Calculated properties

1. In3PtAu2 (space group P4/mmm): DFT (LDA) elastic constant C33 169.2 GPa, elastic constant C44 34.15 GPa, Voigt-Reuss-Hill Poisson ratio ν_VRH 0.428, isotropic aggregate V_P 3.378 km s⁻¹, transverse elastic wave velocity in the polycrystal 1.199 km s⁻¹, Debye characteristic temperature from elastic data 153.2 K
2. GaPd6Te (space group P4/mmm): DFT-r2SCAN elastic constant C33 199.9 GPa, elastic constant C44 51.30 GPa, Voigt-Reuss-Hill Poisson ratio ν_VRH 0.377, isotropic aggregate V_P 4.417 km s⁻¹, transverse elastic wave velocity in the polycrystal 1.964 km s⁻¹, Debye characteristic temperature from elastic data 263.7 K
3. Zr2MoGe2 (space group P4/mbm), on the lattice of Ti2MoGe2: DFT-PBEsol elastic constant C33 391.2 GPa, elastic constant C44 197.7 GPa, Voigt-Reuss-Hill Poisson ratio ν_VRH 0.279, isotropic aggregate V_P 7.169 km s⁻¹, transverse elastic wave velocity in the polycrystal 3.969 km s⁻¹, Debye characteristic temperature from elastic data 530.9 K
4. LuZnSn2 (space group P4/nmm): DFT-PBEsol elastic constant C33 105.2 GPa, elastic constant C44 31.43 GPa, Voigt-Reuss-Hill Poisson ratio ν_VRH 0.294, isotropic aggregate V_P 3.581 km s⁻¹, transverse elastic wave velocity in the polycrystal 1.935 km s⁻¹, Debye characteristic temperature from elastic data 230.9 K
5. Ba2Mo2CO5 (space group P4/mmm): DFT-HSE06 elastic constant C33 304.6 GPa, elastic constant C44 110.7 GPa, Voigt-Reuss-Hill Poisson ratio ν_VRH 0.243, isotropic aggregate V_P 6.995 km s⁻¹, transverse elastic wave velocity in the polycrystal 4.076 km s⁻¹, Debye characteristic temperature from elastic data 569.4 K
6. NaMg2AlSe4 (space group I-42m): DFT-PBEsol elastic constant C33 34.93 GPa, elastic constant C44 20.77 GPa, Voigt-Reuss-Hill Poisson ratio ν_VRH 0.366, isotropic aggregate V_P 4.044 km s⁻¹, transverse elastic wave velocity in the polycrystal 1.859 km s⁻¹, Debye characteristic temperature from elastic data 210.1 K
7. Ti6PdSe2 (space group P-62m): DFT-PBEsol elastic constant C33 214.8 GPa, elastic constant C44 72.87 GPa, Voigt-Reuss-Hill Poisson ratio ν_VRH 0.297, isotropic aggregate V_P 6.066 km s⁻¹, transverse elastic wave velocity in the polycrystal 3.261 km s⁻¹, Debye characteristic temperature from elastic data 432.1 K
8. MoCr3Al2C2 (space group P3m1): DFT-PBEsol elastic constant C33 373.5 GPa, elastic constant C44 144.4 GPa, Voigt-Reuss-Hill Poisson ratio ν_VRH 0.220, isotropic aggregate V_P 8.046 km s⁻¹, transverse elastic wave velocity in the polycrystal 4.819 km s⁻¹, Debye characteristic temperature from elastic data 705.7 K